Simulation summary

formula, symmetry, case, method, result
Mg3ZnSi4N8, P1, -, PET-OMAD-S (machine-learned potential), compression modulus 177 GPa
Ca4SeO3, Pm-3m, -, MACE-MPA-0 (machine-learned potential), average volume per atom 17.9 Å³ per atom
HfSSe, "Cm, #8", "two-dimensional crystal, 1 layer", PBE0@PBE, calculated bandgap energy 2.35 eV
HfZr, R-3m, "Sc substituting for Hf, 12.5% Sc", DFT (PBE), density of electronic states g(E) within roughly 0.4 eV on either side of the Fermi level 1.502 states/eV per atom